First-principles data

crystal	space group	system	theory	remark	volume [Å³/atom]
K2NaBi	P63/mmc	-3% biaxial strain in the (0001) plane	PBEsol	-	37.1
orthorhombic PbHgSn$_2$Se$_4$	Pmmm	-	MACE-MPA-0 (machine-learned potential)	-	27.3
CrAuTe4	P2/m	-	PBEsol	not the ground state	26.1
monoclinic Sr$_2$AgAuO$_4$	C2/m	-	MACE-MPA-0 (machine-learned potential)	-	16.3